Simulation summary

| Crystal | Symmetry | Case | Functional | Remark | Θ$_{D}$ (elastic) [K] |
|---|---|---|---|---|---|
| WMoP2Sb2 | Cm | - | MACE-MPA-0 (machine-learned potential) | - | 316.8 |
| PtTiSiGe | No. 6 | 1 + 1 superlattice | PET-OMAD-S (machine-learned potential) | - | 314.6 |
| ZnMgCd$_{2}$SeTe$_{3}$ | No. 6 | 1 + 1 superlattice | PET-OMat-S (machine-learned potential) | - | 183.6 |
| In2AlGaO6 | P-6m2 | 1 + 1 superlattice | SevenNet-l3i5+D3(BJ) (machine-learned potential) | - | 525.0 |
| Zn$_{3}$Mg$_{3}$SSe$_{5}$ | No. 8 | 1 + 1 superlattice | PET-MAD-S 1.6 (machine-learned potential) | - | 271.6 |
| Cd4TeSSe2 | P3m1 | superlattice, 1/1 stacking | PET-OMat-S (machine-learned potential) | - | 182.0 |
| ZnCd$_{3}$S$_{2}$Te$_{2}$ | No. 6 | - | Stillinger-Weber (force field) | - | 240.3 |
| Pb$_{2}$La$_{3}$Ca$_{3}$ | No. 166 | 1 + 1 superlattice | DFT (PBEsol) | - | 206.2 |
| Sr$_{2}$Ba$_{2}$TeSe$_{3}$ | No. 123 | 1 + 1 superlattice | PET-OMat-S (machine-learned potential) | - | 216.4 |
| In4AsPSb2 | Pm | 1 + 1 superlattice | SevenNet-0 (machine-learned potential) | - | 158.7 |
| Ga$_{3}$In$_{3}$P$_{2}$As$_{2}$Sb$_{2}$ | No. 25 | 1 + 1 superlattice | PET-MAD-S 1.6+D3(BJ) (machine-learned potential) | - | 266.7 |
| InBPSb | P3m1 | - | PET-MAD-S 1.6 (machine-learned potential) | - | 333.2 |
| NbTaCS | No. 44 | - | PET-OMAD-S (machine-learned potential) | - | 526.1 |
| ZnMgSi$_{2}$O$_{6}$ | No. 8 | 1 + 1 superlattice | SevenNet-l3i5 (machine-learned potential) | - | 536.5 |
| Ge2SnSiO8 | P1 | 1 + 1 superlattice | MACE-MPA-0+D3(BJ) (machine-learned potential) | - | 308.9 |
| NiFeHf | No. 74 | 1 + 1 superlattice | MACE-MPA-0 (machine-learned potential) | - | 339.4 |
| Si3GeSn2 | Cm | - | MACE-MPA-0 (machine-learned potential) | - | 276.0 |
| CuLiClBr | No. 6 | 1 + 1 superlattice | DFT-LDA | - | 164.4 |
| WTiO$_{4}$ | No. 65 | 1 + 1 superlattice | SevenNet-0 (machine-learned potential) | doubtful: it relaxed to a cell whose proportions differ from the given one's by over 8% | 351.9 |
| Pd$_{2}$SiGe | No. 26 | 1 + 1 superlattice | PET-OMAD-S (machine-learned potential) | - | 335.1 |
| BiBa$_{4}$Sb | No. 107 | 1 + 1 superlattice | PET-OMAD-S (machine-learned potential) | - | 147.5 |
| WVSi$_{2}$C$_{4}$ | No. 156 | 1 + 1 superlattice | PET-MAD-S 1.6 (machine-learned potential) | - | 598.7 |
| HfNbO4 | P21 | - | MACE-MPA-0 (machine-learned potential) | - | 425.6 |
| TaBiSr$_{2}$O$_{6}$ | No. 38 | - | MACE-MPA-0 (machine-learned potential) | - | 180.0 |
| WSiGe | No. 123 | 1 + 1 superlattice | DFT (PBEsol) | - | 533.1 |
| Nb2Mo2W2IrPt | P1 | 2 + 2 superlattice | PET-OMat-S (machine-learned potential) | - | 338.1 |
| Al$_{2}$Ga$_{2}$Se$_{3}$S$_{3}$ | No. 1 | 1 + 1 superlattice | PET-OMat-S (machine-learned potential) | - | 277.4 |
| Ga$_{2}$SbAs | No. 115 | 2 + 2 superlattice | DFT (PBEsol) | doubtful | 254.2 |
| TaWMo2As2P2 | Pm | 1 + 1 superlattice | SevenNet-l3i5 (machine-learned potential) | - | 345.0 |
| GaAlP$_{2}$ | No. 115 | 1 + 1 superlattice | LAK | - | 519.7 |
| Al2Ga2P2AsSb | P-4 | 2 + 2 superlattice | PET-OMat-S (machine-learned potential) | - | 364.3 |
| BiNb$_{3}$TaAsP$_{2}$ | No. 25 | 1 + 1 superlattice | PET-OMAD-S (machine-learned potential) | - | 330.6 |